SiO2(101) surface (α-cristobalite) bearing 4.9 OH/nm² as single silanols, reaction O-Fe(C5H5)* + H2 → O-FeH* + CpH (co-reactant's ligand exchange; following O-H* + FeCp2 → O-Fe(C5H5)* + CpH; the grafted Fe is bonded to one O and one OH of the surface), 1.63 nm² cell; transition-state theory on RPBE//r2SCAN+rVV10 (remark: r2SCAN+rVV10 missed its lab check on barriers); log10 of the rate in s⁻¹ per unoccupied site for gas-phase reactant at 1 Torr crossing the barrier at 100 °C: -11.3; log10 of the rate in s⁻¹ per unoccupied site for gas-phase reactant at 1 Torr crossing the barrier at 200 °C: -8.1; log10 of the rate in s⁻¹ per unoccupied site for gas-phase reactant at 1 Torr crossing the barrier at 300 °C: -6.1; log10 of the rate in s⁻¹ per unoccupied site for gas-phase reactant at 1 Torr crossing the barrier at 400 °C: -4.6